PtI2 (Pnnm), temperature: 300, doping: 18 by r²SCAN → electron conductivity effective mass at n = 10¹⁸ cm⁻³ and 300 K 0.99 m_e, n-type Fermi surface complexity factor Nv*K* (10¹⁸ cm⁻³, 300 K) 16.8, n-type PF_max (best axis, 300 K, τ = 10 fs) 182.6 μW/(cm K²), conductivity mass m_cond at 300 K and a hole density of 10¹⁸/cm³ 1.38 m_e, complexity factor Nv*K* at 300 K for hole doping of 10¹⁸ cm⁻³ 5.3, p-type PF_max (best axis, 300 K, τ = 10 fs) 47.0 μW/(cm K²)